P6_3/mmc InSe(0001) covered by R-3m RbTbSe2(0001) / r2SCAN+rVV10 / work of separation 0.305 J/m² / shortest distance across 3.69 Å / interface dipole -2.85 eV
P4/mbm Mo3B2(100) on Fm-3m ErSb(100) / r2SCAN+rVV10 / work of separation 2.73 J/m² / shortest distance across 2.43 Å / contact potential 0.422 eV
Fm-3m Pt(100) on Pa-3 MgSe2(100) / r2SCAN+rVV10 (remark: this method failed a lab check: work of separation) / work of separation 2.22 J/m²
P4/nmm AgLaOS(001) covered by R32 Ni3Se2(10-11), lattice match 4 / r2SCAN+rVV10 / shortest distance across 2.55 Å
bilayer with MoO3 on top of MoTe2 / r2SCAN+rVV10 (remark: unreliable, as it has next to no gap) / binding energy 14.0 meV/Å² / spacing 3.12 Å
Fm-3m Al(111)/R-3 CaSnO3(0001) interface / r2SCAN+rVV10 with HSE06 band edges (remark: this method failed a lab check: a barrier's change between two metals on one substrate) / electron barrier 0.102 eV / hole barrier 4.70 eV
P6_3/mmc InGaO3(0001) covered by Fm-3m Ar(111) / r2SCAN+rVV10 / work of separation 0.124 J/m² / shortest distance across 3.40 Å / interface dipole -0.210 eV
P2/c GdTaO4(11-1) on P6_3mc ZnS(10-10) [4H polytype] / r2SCAN+rVV10 with HSE06 band edges (remark: 4f levels left out) / valence offset (film less substrate) -2.02 eV / conduction offset (film less substrate) 0.139 eV
Os(0001) on SnO2(101) (rutile structure) / r2SCAN+rVV10 with HSE06 band edges / electron barrier 0.366 eV
I4/m Hf5Te4(110) on Pnma Co2Si(001) / r2SCAN+rVV10 / work of separation 2.20 J/m² / shortest distance across 2.55 Å / contact potential -1.32 eV
orthorhombic perovskite gadolinium orthogallate / PBE0 / calculated band gap 6.45 eV
Ru(0001)/AlF3(10−10) stack / r2SCAN+rVV10 (remark: this method failed a lab check: a work of adhesion's change between two substrates) / work of separation 0.210 J/m² / work of adhesion (at most twice the metal's surface energy) 0.208 J/m² / contact angle 159 degrees